Calculated properties

Cd2HgF6 (Immm), +1% biaxial strain in the (100) plane
functional: DFT-LDA
V/N: 12.9 Å^3/atom

Ga4As3Sb (Cm)
functional: PET-OMAD-S (machine-learned potential)
V/N: 24.1 Å^3/atom

Ge2SiC (Pmm2), external pressure of 7.5 GPa
functional: DFT (PBEsol)
V/N: 15.6 Å^3/atom

CdMnTe2 (Cm), ε_biax = +0.75% in the (001) plane
functional: CHGNet 0.3.0 (machine-learned potential)
V/N: 34.3 Å^3/atom